Simulation summary

Compound; Case; Method; Remark; Result
H2O adsorbate on a clean RuO2(110) substrate; non-dissociative adsorption, θ = 0.85 nm⁻²; RPBE; "the same calculation in r2SCAN+rVV10 missed its lab check; the slab's magnetism is unchecked"; adsorbate binding energy Eb (more negative = stronger binding) -0.71 eV
aniline adsorbed on bare NiAl(110); non-dissociative adsorption, θ = 1.08 nm⁻²; rev-vdW-DF2; the same calculation in r2SCAN+rVV10 missed its lab check; adsorbate binding energy Eb (more negative = stronger binding) -1.00 eV
SiH4 on the bare surface of amorphous InGaZnO4; non-dissociative adsorption, θ = 0.86 nm⁻²; ωB97M-V//r²SCAN+rVV10; "not checked against measurements; one small patch, and a learned potential made the glass; at best metastable, as a reacted form is lower in r2SCAN+rVV10"; adsorbate binding energy Eb (more negative = stronger binding) -0.59 eV
HNMe2 adsorbed on bare monoclinic ZrO2(-111); non-dissociative adsorption, θ = 0.75 nm⁻²; RPA@PBEsol//r²SCAN+rVV10; not checked against measurements; adsorbate binding energy Eb (more negative = stronger binding) -1.46 eV
C2H4 adsorbed on Si-terminated NiSi2(111); -; r²SCAN+rVV10//rev-vdW-DF2; the same calculation in rev-vdW-DF2 missed its lab check; "adsorption energy ΔE_ads (exothermic negative) -1.31 eV; formation energy w.r.t. CH4(g) + H2(g) 1.30 eV"
NO on clean Ni(111); non-dissociative adsorption, θ = 1.20 nm⁻²; rev-vdW-DF2; the same calculation in r2SCAN+rVV10 missed its lab check; adsorbate binding energy Eb (more negative = stronger binding) -2.66 eV
HN(CH3)2(ads) on IrAl(110) with Al/Ir termination; -; RPBE//rev-vdW-DF2; the same calculation in rev-vdW-DF2 missed its lab check; "adsorption energy ΔE_ads (exothermic negative) -0.46 eV; E_f [CH4(g)/NH3(g)/H2(g) reference] 1.73 eV"
AlMe2Cl adsorbed on 4H-SiC(000-1), with one H on each top C atom; coverage 1.02 per nm², intact; HSE06-D3//r²SCAN+rVV10; "not checked against measurements; counts from the monomer, though the vapour can be largely dimers"; adsorbate binding energy Eb (more negative = stronger binding) -0.60 eV
Hf(OtBu)4 adsorbed on TiN(111), with a full layer of NH in the places of the next N; non-dissociative adsorption, θ = 0.68 nm⁻²; r²SCAN+rVV10; "not checked against measurements; an idealized termination"; adsorbate binding energy Eb (more negative = stronger binding) -1.07 eV
(benzene)(1,3-cyclohexadiene)ruthenium adsorbed on α-cristobalite SiO2(101) with 4.9 single silanols per nm²; non-dissociative adsorption, θ = 0.61 nm⁻²; rev-vdW-DF2//r²SCAN+rVV10; the same calculation in r2SCAN+rVV10 missed its lab check; adsorbate binding energy Eb (more negative = stronger binding) -0.70 eV
CH3Cl adsorbed on Cu(111); -; r²SCAN+rVV10//rev-vdW-DF2; the same calculation in rev-vdW-DF2 missed its lab check; "adsorption energy ΔE_ads (exothermic negative) -0.46 eV; E_f [CH4(g)/HCl(g)/H2(g) reference] 0.49 eV"
CF3COOH adsorbed on Si(100)-(2×1), with one H on each dimer atom; coverage 0.85 per nm², intact; HSE06-D3//r²SCAN+rVV10; "not checked against measurements; at best metastable, as a reacted form is lower in r2SCAN+rVV10"; adsorbate binding energy Eb (more negative = stronger binding) -0.33 eV
BuPO3H2 adsorbed on bare monoclinic WO3(001); coverage 0.92 per nm², intact; ωB97M-V//r²SCAN+rVV10; not checked against measurements; adsorbate binding energy Eb (more negative = stronger binding) -2.46 eV
(3-aminopropyl)triethoxysilane adsorbed on hydroxylated anatase TiO2(001), with 4.7 terminal OH per nm²; coverage 0.78 per nm², intact; HSE06-D3//r²SCAN+rVV10; "not checked against measurements; the real surface's reconstruction is left out"; adsorbate binding energy Eb (more negative = stronger binding) -2.00 eV
BH2OC(CH3)(CHC(CH3)(O)) adsorbed on the Ru(10-15) surface; -; RPBE//rev-vdW-DF2; the same calculation in rev-vdW-DF2 missed its lab check; "adsorption energy ΔE_ads (exothermic negative) -1.10 eV; energy of formation from BH3(g), H2O(g), CH4(g) and H2(g) 3.55 eV"
AlMe2Cl adsorbed on a free monolayer of WSe2; coverage 0.66 per nm², intact; RPA+rSE@PBEsol//r²SCAN+rVV10; "not checked against measurements; counts from the monomer, though the vapour can be largely dimers"; adsorbate binding energy Eb (more negative = stronger binding) -0.56 eV
adsorbed CH3OH on Si-terminated Mo3Si(110); -; optB88-vdW//rev-vdW-DF2; the same calculation in rev-vdW-DF2 missed its lab check; "adsorption energy ΔE_ads (exothermic negative) -0.78 eV; E_f [CH4(g)/H2O(g)/H2(g) reference] 0.37 eV"
SiH4 adsorbed on Mo(110) already carrying 6.2 Br adatoms per square nanometre; 1.12 nm² surface supercell; RPBE//rev-vdW-DF2; "the same calculation in rev-vdW-DF2 missed its lab check on clean surfaces; an adsorbed state may be short-lived; it may split as it lands"; "adsorption energy ΔE_ads (exothermic negative) -0.36 eV; adsorption energy difference from the bare surface (positive if weaker) 1.46 eV"
SiH2Cl2 on the (211) surface of rhodium; -; RPBE//rev-vdW-DF2; the same calculation in rev-vdW-DF2 missed its lab check; "adsorption energy ΔE_ads (exothermic negative) 0.12 eV; E_f [HCl(g)/SiH4(g)/H2(g) reference] -1.30 eV"
CO adsorbed on Co/Si-terminated CoSi(100) precovered with 8.5 SiCl per nm²; 1.17 nm² cell; r²SCAN+rVV10//rev-vdW-DF2; "the same calculation in rev-vdW-DF2 missed its lab check on clean surfaces; the layer rearranges into a higher form than its reference, and a lower one may exist; the search may have missed a lower arrangement of the layer; the slab's lower magnetic state isn't used"; "adsorption energy ΔE_ads (exothermic negative) -1.45 eV; adsorption energy difference from the bare surface (positive if weaker) 0.81 eV"
hydroxylated α-Al2O3(0001) with 5.1 terminal OH and 5.1 bridging OH per nm², with H2O adsorbed; non-dissociative adsorption, θ = 0.73 nm⁻²; r²SCAN+rVV10; not checked against measurements; adsorbate binding energy Eb (more negative = stronger binding) -1.04 eV
AlMe3 adsorbed on Si0.5Ge0.5(100)-(2×1), with one Cl on each dimer atom; coverage 0.82 per nm², intact; RPA@PBEsol//r²SCAN+rVV10; "not checked against measurements; one random arrangement of the alloy; counts from the monomer, though the vapour can be largely dimers; at best metastable, as a reacted form is lower in r2SCAN+rVV10"; adsorbate binding energy Eb (more negative = stronger binding) -0.31 eV
RhI3 adsorbed at the Si-terminated (011) face of MnP-structured RhSi, with axes b < a < c; -; optB88-vdW//rev-vdW-DF2; the same calculation in rev-vdW-DF2 missed its lab check; "adsorption energy ΔE_ads (exothermic negative) -5.05 eV; formation energy (reference species: Rh(s), HI(g), H2(g)) -4.16 eV"
trimethylsilyldimethylamine adsorbed on unpassivated cobalt (0001); non-dissociative adsorption, θ = 1.19 nm⁻²; vdW-DF2; the same calculation in r2SCAN+rVV10 missed its lab check; adsorbate binding energy Eb (more negative = stronger binding) -0.60 eV
SF6 adsorbed on hydroxylated wurtzite ZnO(10-10), with 3.0 terminal OH, 3.0 bridging OH and 3.0 H2O per nm²; coverage 0.75 per nm², intact; rev-vdW-DF2//r²SCAN+rVV10; not checked against measurements; adsorbate binding energy Eb (more negative = stronger binding) -0.22 eV
acetic acid adsorbed on bare W(110); coverage 0.88 per nm², intact; rev-vdW-DF2; "the same calculation in r2SCAN+rVV10 missed its lab check; at best metastable, as a reacted form is lower in r2SCAN+rVV10"; adsorbate binding energy Eb (more negative = stronger binding) -1.84 eV
trifluoroacetylacetone (enol) adsorbed on fluorinated monoclinic HfO2(-111), with 18.3 F per nm²; non-dissociative adsorption, θ = 0.76 nm⁻²; r²SCAN+rVV10; "not checked against measurements; the surface is metastable, as it has a lower form; a bond of the surface opens"; adsorbate binding energy Eb (more negative = stronger binding) -1.31 eV
CH3C(CH3)O(ads) on Ti5Si3(0001) with Si/Ti termination; -; rev-vdW-DF2; "this method missed its lab check; the program warned about an electronic state"; "adsorption energy ΔE_ads (exothermic negative) -2.72 eV; E_f [CH4(g)/H2O(g)/H2(g) reference] 0.14 eV"
SiH4 adsorbed on a freestanding MoS2 monolayer with one S vacancy per 16 top-layer S sites; non-dissociative adsorption, θ = 0.72 nm⁻²; RPA@PBEsol//r²SCAN+rVV10; not checked against measurements; adsorbate binding energy Eb (more negative = stronger binding) -0.14 eV
Sn(NMe2)4 adsorbed on AlN(0001), with NH2 on three in four of the top Al atoms and NH3 on the rest; non-dissociative adsorption, θ = 1.00 nm⁻²; RPBE-D3//r²SCAN+rVV10; "not checked against measurements; the slab has an unscreened polarization field"; adsorbate binding energy Eb (more negative = stronger binding) -0.72 eV
SiCl4 adsorbed on β-Si3N4(0001) with 6.0 Cl and 6.0 NH per nm²; coverage 0.67 per nm², intact; RPA+rSE@PBEsol//r²SCAN+rVV10; not checked against measurements; adsorbate binding energy Eb (more negative = stronger binding) -0.31 eV
BCl3 on clean Al(111); non-dissociative adsorption, θ = 0.91 nm⁻²; rev-vdW-DF2; the same calculation in r2SCAN+rVV10 missed its lab check; adsorbate binding energy Eb (more negative = stronger binding) -0.67 eV